RPBE run on Cl substituting for N at the Σ5 (210)[001] symmetric tilt grain boundary in rock-salt TiN, one segregated atom for every 0.80 nm² of boundary (remark: not checked against measurements; the solute relaxes over 1 Å off that site) finished: energy change on moving the solute from a substitutional site in bulk TiN to the most stable segregation site = -2.39 eV